Calculated properties

Formula & Symmetry & Case & Functional & Remark & Result \\
\hline
zinc blende gallium phosphide & - & substitutional Cu impurity at the Ga site (CuGa), charge -1, spin 1/2, about C1 symmetry, nucleus: P with 4 Ga at 2.36 to 2.38 Å, 5.89 Å from the atom with the most spin, mean of 2 alike & r2SCAN on HSE06 geometries & - & Voronoi spin population of the atom 0.027 electrons \\
m-hafnium oxide & - & pair made of a substitutional Ca impurity at the Hf site and a substitutional W impurity at the Hf site (CaHf–WHf), charge -2, spin 1, about C1 symmetry, nucleus: W with 7 O at 1.97 to 2.21 Å, part of the defect and with the most spin & DD-PBE0 on HSE06 geometries & - & Voronoi spin population of the atom 1.481 electrons \\
β-silicon nitride & - & pair made of a substitutional Ge impurity at the Si site and a substitutional Hf impurity at the Si site (GeSi–HfSi), charge -1, spin 1/2, about C1 symmetry, nucleus: Si with 4 N at 1.72 to 1.74 Å, 4.61 Å from the atom with the most spin & HSE06 hybrid DFT & this charge is never the stable one & Voronoi spin population of the atom 0.020 electrons; PAW-sphere s spin population of the atom 0.007 electrons; p-orbital spin population in the atom's PAW sphere 0.010 electrons; d-orbital spin population in the atom's PAW sphere 0.002 electrons \\
zinc blende gallium arsenide & F-43m, cubic & pair made of a substitutional Mg impurity at the Ga site and the As vacancy (MgGa–VAs), charge +1, spin 1/2, about C3v symmetry, nucleus: As with 4 Ga at 2.44 to 2.47 Å, 6.01 Å from the atom with the most spin, mean of 3 alike & DD-PBE0 on HSE06 geometries & this charge is never the stable one; not fully relaxed & Voronoi spin population of the atom 0.008 electrons \\
wurtzite AlN & P63mc & Be on Al's site next to Si on Al's site, charge +1, spin 1/2, about Cs symmetry, nucleus: Si with 4 N at 1.77 to 1.78 Å, part of the defect, 4.97 Å from the atom with the most spin & DD-PBE0 on HSE06 geometries & - & Voronoi spin population of the atom 0.001 electrons \\
HZO & Pc, monoclinic & pair made of a substitutional Ta impurity at the Hf site and a substitutional Y impurity at the Hf site (TaHf–YHf), polar orthorhombic phase, Hf and Zr in alternate (001) planes, charge +1, spin 1/2, about C1 symmetry, nucleus: Hf with 7 O at 2.03 to 2.22 Å, 2.21 Å from the atom with the most spin & HSE06 hybrid DFT & a lower, rearranged state exists & Voronoi spin population of the atom -0.018 electrons; PAW-sphere s spin population of the atom -0.001 electrons; p-orbital spin population in the atom's PAW sphere -0.001 electrons; d-orbital spin population in the atom's PAW sphere -0.017 electrons \\
sapphire (alumina) & - & substitutional vanadium impurity at the Al site, charge -1, spin 3/2, about C3 symmetry, nucleus: V with 6 O at 2.03 to 2.08 Å, part of the defect and with the most spin & r2SCAN on HSE06 geometries & - & Voronoi spin population of the atom 2.627 electrons \\
4H-SiC & P63mc & Be on Si's site next to S on C's site, 4H polytype, charge +1, spin 1/2, on the hexagonal site of Si and the quasi-cubic site of C, about C1 symmetry, nucleus: Si with 4 C at 1.87 to 1.89 Å, 1.87 Å from the atom with the most spin, the lower in isotropic coupling's size of 2 such & HSE06 hybrid DFT & - & Voronoi spin population of the atom 0.002 electrons; PAW-sphere s spin population of the atom -0.003 electrons; p-orbital spin population in the atom's PAW sphere -0.006 electrons; d-orbital spin population in the atom's PAW sphere 0.008 electrons \\
tetragonal strontium titanate & - & substitutional Pd impurity at the Ti site (PdTi), charge -2, spin 1, about Ci symmetry, nucleus: Pd with 6 O at 2.12 Å, part of the defect and with the most spin & PBEsol on HSE06 geometries & some of the distortion may be the host's own & Voronoi spin population of the atom 1.190 electrons \\
monoclinic zirconia & P2$_{1}$/c, monoclinic & substitutional Ir impurity at the Zr site (IrZr), charge -2, spin 1/2, about C1 symmetry, nucleus: Zr with 7 O at 2.05 to 2.34 Å, 3.63 Å from the atom with the most spin & PBEsol on HSE06 geometries & this charge is never the stable one & Voronoi spin population of the atom 0.009 electrons \\
C-type yttrium oxide & - & pair made of a substitutional N impurity at the O site and a substitutional Si impurity at the Y site (NO–SiY), charge -1, spin 1/2, on the Y site with 6 O at a mean 2.28 Å, about C1 symmetry, nucleus: Y with 6 O at 2.19 to 2.62 Å, with the most spin & HSE06 hybrid DFT & this charge is never the stable one & Voronoi spin population of the atom 0.232 electrons; PAW-sphere s spin population of the atom 0.017 electrons; p-orbital spin population in the atom's PAW sphere 0.036 electrons; d-orbital spin population in the atom's PAW sphere 0.099 electrons; f-orbital spin population in the atom's PAW sphere 0.002 electrons \\
diamond-cubic germanium & Fd-3m, cubic & pair made of substitutional S and an interstitial O atom (S$_\text{Ge}$–O$_\text{i}$), at the measured lattice, charge +1, spin 1/2, about C1 symmetry, nucleus: Ge with 4 Ge at 2.44 to 2.45 Å, 3.94 Å from the atom with the most spin & DD-PBE0 on HSE06 geometries & - & Voronoi spin population of the atom 0.028 electrons \\
zinc blende SiGe & F-43m, cubic & interstitial Co atom (Co$_\text{i}$), an ordered alloy, charge 0, spin 3/2, about Td symmetry, nucleus: Si with 4 Ge at 2.40 Å, 4.61 Å from the atom with the most spin, mean of 12 alike & HSE06 hybrid DFT & - & Voronoi spin population of the atom 0.018 electrons; PAW-sphere s spin population of the atom 0.001 electrons; p-orbital spin population in the atom's PAW sphere 0.005 electrons \\
zinc blende indium phosphide & - & substitutional Fe impurity at the In site (FeIn), charge -1, spin 2, about D2d symmetry, nucleus: P with 4 In at 2.56 to 2.57 Å, 6.42 Å from the atom with the most spin, mean of 4 alike & HSE06 hybrid DFT & - & Voronoi spin population of the atom 0.007 electrons; PAW-sphere s spin population of the atom 0.001 electrons; p-orbital spin population in the atom's PAW sphere 0.004 electrons \\
rutile tin dioxide & - & pair made of a substitutional In impurity at the Sn site and an interstitial H atom (In$_\text{Sn}$–H$_\text{i}$), charge +1, spin 1/2, about C1 symmetry, nucleus: Sn with 6 O at 2.05 to 2.08 Å, 4.8 Å from the atom with the most spin & DD-PBE0 on HSE06 geometries & - & Voronoi spin population of the atom 0.000 electrons \\
diamond cubic silicon & Fd-3m, cubic & pair made of substitutional Se and an interstitial F atom (Se$_\text{Si}$–F$_\text{i}$), charge 0, spin 1/2, about Cs symmetry, nucleus: Se with 3 Si at 2.41 to 2.42 Å and 1 F at 2.50 Å, part of the defect, 2.42 Å from the atom with the most spin & DD-PBE0 on HSE06 geometries & probably depends on the cell's size; sensitive to the k-mesh & Voronoi spin population of the atom 0.035 electrons \\
zircon-type hafnium silicate & - & pair made of a substitutional Ti impurity at the Hf site and the O vacancy (TiHf–VO), charge +1, spin 1/2, about Cs symmetry, nucleus: Ti with 7 O at 2.02 to 2.50 Å, part of the defect and with the most spin & DD-PBE0 on HSE06 geometries & - & Voronoi spin population of the atom 0.921 electrons \\
bixbyite indium oxide & Ia-3, cubic & pair made of a substitutional Al impurity at the In site and a substitutional Mo impurity at the In site (AlIn–MoIn), charge +1, spin 1, on the In site with 6 O at a mean 2.18 Å and the In site with 6 O at a mean 2.19 Å, about C1 symmetry, nucleus: Mo with 6 O at 2.01 to 2.17 Å, part of the defect and with the most spin & PBEsol on HSE06 geometries & not a gapped ground state in this method & Voronoi spin population of the atom 1.327 electrons \\
hexagonal germanium dioxide & - & pair made of a substitutional Hf impurity at the Ge site and a substitutional N impurity at the O site (HfGe–NO), charge +1, spin 1, about C1 symmetry, nucleus: Hf with 4 O at 1.90 to 2.27 Å and 1 N at 2.35 Å, part of the defect, 2.35 Å from the atom with the most spin & HSE06 hybrid DFT & - & Voronoi spin population of the atom -0.018 electrons; PAW-sphere s spin population of the atom -0.001 electrons; p-orbital spin population in the atom's PAW sphere -0.001 electrons; d-orbital spin population in the atom's PAW sphere -0.018 electrons \\
wurtzite gallium nitride & - & pair made of a substitutional F impurity at the N site and a substitutional In impurity at the Ga site (FN–InGa), charge +1, spin 1/2, about Cs symmetry, nucleus: F with 3 Ga at 2.06 to 2.10 Å, part of the defect, 2.56 Å from the atom with the most spin & PBEsol on HSE06 geometries & this charge is never the stable one & Voronoi spin population of the atom 0.131 electrons \\
α-quartz silica & - & interstitial Ir atom (Ir$_\text{i}$), charge +2, spin 1/2, about C1 symmetry, nucleus: Si with 4 O at 1.58 to 1.68 Å, 2.94 Å from the atom with the most spin & HSE06 hybrid DFT & - & Voronoi spin population of the atom 0.000 electrons \\
diamond (carbon) & - & substitutional Au (AuC), charge 0, spin 3/2, about Td symmetry, nucleus: C with 4 C at 1.52 to 1.55 Å, 3.94 Å from the atom with the most spin, mean of 12 alike & r2SCAN on HSE06 geometries & - & Voronoi spin population of the atom 0.034 electrons \\
rock salt magnesium oxide & - & pair made of a substitutional B impurity at the Mg site and a substitutional Ti impurity at the Mg site (BMg–TiMg), charge -1, spin 1, about Cs symmetry, nucleus: B with 1 O at 1.35 Å, 1 Ti at 2.17 Å and 2 Mg at 2.51 Å, part of the defect, 2.17 Å from the atom with the most spin & r2SCAN on HSE06 geometries & - & Voronoi spin population of the atom 0.436 electrons \\
sinoite (disilicon dinitride oxide) & - & pair made of a substitutional B impurity at the Si site and a substitutional C impurity at the N site (BSi–CN), charge -1, spin 1/2, about C1 symmetry, nucleus: Si with 1 O at 1.64 Å, 2 N at 1.73 to 1.74 Å and 1 C at 1.81 Å, 1.81 Å from the atom with the most spin & DD-PBE0 on HSE06 geometries & - & Voronoi spin population of the atom 0.025 electrons \\